Crystal; System; Method; Remark; Result
lone N2 molecule on free-standing graphene with an N_4-divacancy complex, i.e. 4 rim atoms replaced by N; -; r2SCAN+rVV10; r2SCAN+rVV10 missed its lab check on the few such cases measured; Ead at the equilibrium physisorption distance (negative means bound) -0.174 eV
atomic S on the Ni-terminated δ-Ni2Si(100) surface; lattice parameters ordered b < a < c, 1.9 atoms nm⁻² S, most stable position; rev-vdW-DF2; "this method missed its lab check on pure metals; the clean slab may be magnetic"; sulfur chemisorption energy (gas reference: H2S minus H2, exothermic negative) -1.55 eV